Simulation summary

Task: estimate the PBEsol result for cadmium monosulfide (P63/mmc, hexagonal) (remark: doubtful: it includes the strain energy of another functional's geometry).
Answer: energy relative to the wurtzite structure 129.7 meV/atom

Task: estimate the LDA result for aluminium nitride (P63/mmc, hexagonal).
Answer: energy relative to the wurtzite structure 265.0 meV/atom